Calculated properties

With SevenNet-0 (machine-learned potential), we obtain for tetragonal Fe3PtNi2 (P4/mmm, no. 123) (remark: without LO-TO splitting) a maximum zone-center phonon frequency (no LO-TO splitting) of 339 cm⁻¹.
With DFT-r2SCAN, we obtain for vanadium on the Ti site (next to 4 Al and 8 Ti) in tetragonal Ti5Zn2Al (I4/mmm, no. 139) (substitution level 1/20) a substitutional energy of 0.28 eV.
With HISS, we obtain for the (101) surface of tetragonal Y3CuZn2 (P4/mmm, no. 123) (9.9 Å thick layer) an E_vac − E_F of 3.36 eV.
Calculations on orthorhombic Ta2Nb3VGe4 (Amm2, no. 38) with DFT-r2SCAN yield a density of electronic states g(E) within roughly 0.4 eV on either side of the Fermi level of 0.575 states/eV per atom and an alloy formation enthalpy from the P4/mbm parent compounds TaNb2Ge2 and TaV2Ge2 of 11.37 meV/atom.
Calculations on a slab model of the (001) surface of TiTa2Ge6 (~14 Å slab cut parallel to the {0001} planes of the hexagonal parent structure) with DFT-r2SCAN yield a density of electronic states g(E) within roughly 0.2 eV on either side of the Fermi level of 0.632 states/eV per atom.
With DFT-HSE06, we obtain for a slab model of the (11-20) surface of LaRhGe (slab thickness of about 8 Å, indexed in the ordered cell, Ge atoms nearest the surface replaced with Si) a calculated band gap of 0.00 eV.
With DFT-HSE06, we obtain for Bi on the Cd site (site 4 of 4) in rhombohedral Cd6SeTe5 (R3, no. 146) (substitution level 1/12) a calculated largest gap near E_F of 1.408 eV and a calculated E_LUMO − E_HOMO of 0.000 eV.
With DFT-r2SCAN, we obtain for tetragonal V5Cr4Ni (P4/mmm, no. 123) a volume per atom of 12.1 Å³ per atom.
With HISS, we obtain for a (10-11) film of Fr2BiF6 (about 8 Å thick (on the ordered crystal's own axes), with Cl for the outermost F) a calculated band gap of 0.00 eV.
Calculations on Si on the In site (site 1 of 2) in rhombohedral In4GaAl3Sb8 (R3m, no. 160) (substitution level 1/8) with DFT-HSE06 (remark: doubtful: it includes the strain energy of another functional's geometry) yield a substitutional energy of 1.64 eV.
With DFT-r2SCAN, we obtain for a neutral Cl-on-Br antisite in Rb2MnCl5Br (I4mm) (36-atom cell) a mean outward NN displacement Δr around the defect of -0.026 Å and a largest displacement of a host atom of 0.040 Å.
With PET-OMAD-S+D3(BJ) (machine-learned potential), we obtain for a 2D sheet of monoclinic HfZrS4 (C2/c, no. 15) (layer count 1) a cleavage energy of 0.67 J/m2.
Calculations on Pb substituting for Zr in 1T-ZrTe2 (P-3m1) (1 in 9) with rVV10 yield a substitutional energy of 2.73 eV.
With WC, we obtain for the (10-10) surface of hexagonal MgCu3Ga2 (P63/mmc, no. 194) (10.8 Å thick layer) (remark: doubtful: it includes the strain energy of another functional's geometry) an E_surf of 1.54 J/m2.
Calculations on hexagonal YIrBi (P-62m, no. 189) with DFT-PBEsol yield a lowest zone-centre optic mode frequency (negative when imaginary) of 67.85 cm⁻¹.
Calculations on a neutral In vacancy (site 2 of 4) in In2AlAs2Sb (P1) (24-atom cell, from the pure elements) with DFT (LDA) (remark: doubtful: it includes the strain energy of another functional's geometry) yield an E_form of 2.71 eV.
With DFT-HSE06, we obtain for the (100) surface of tetragonal SrPtAl2Si (I4mm, no. 107) (6.3 Å thick layer) (remark: doubtful: it includes the strain energy of another functional's geometry) an E_surf of 1.18 J/m2.
Calculations on Pt on the Cu site (site 1 of 3) in hexagonal AuCu6Sn5 (P-6m2, no. 187) (substitution level 1/18) with DFT (LDA) (remark: doubtful: it includes the strain energy of another functional's geometry) yield a substitutional energy of -1.19 eV.
Calculations on trigonal ScIn2N3 (P3m1, no. 156) with DFT-HSE06 yield a calculated band gap of 1.66 eV.
Calculations on a neutral vacant Mg site (site 2 of 5) in hexagonal Mg15Sb (P-6m2, no. 187) (supercell of 48 atoms) with r2SCAN+SOC yield a density of electronic states g(E) within roughly 0.4 eV on either side of the Fermi level of 0.375 states/eV per atom.
With DFT-r2SCAN, we obtain for Pt substituting for Ge in ZnGeO3 (Pnma) (1 in 8) a substitutional energy of 3.74 eV.
Calculations on tetragonal Si11C (P-4m2, no. 115) with DFT-HSE06 yield a density of electronic states g(E) within roughly 0.4 eV on either side of the Fermi level of 0.019 states/eV per atom.
Calculations on Ga on the Ge site (site 2 of 2) in orthorhombic Sr2AuGe3 (Fmmm, no. 69) (substitution level 1/12) with DFT-HSE06 yield a density of electronic states g(E) within roughly 0.4 eV on either side of the Fermi level of 0.219 states/eV per atom.
Calculations on neutral Sb on the Sc site in orthorhombic Sc2CrSbO8 (Cmmm, no. 65) (supercell of 24 atoms) with DFT-PBEsol yield a total spin moment per cell of 4 Bohr magnetons and a max. atomic spin moment m_s of 1.910 Bohr magnetons.